Simulation summary

Formula  Symmetry  Case  Functional  Curie temperature by linear response [K]
MnCo<sub>3</sub>Ge<sub>2</sub>  P-3m1  transition: Curie  r²SCAN linear response, Monte Carlo  796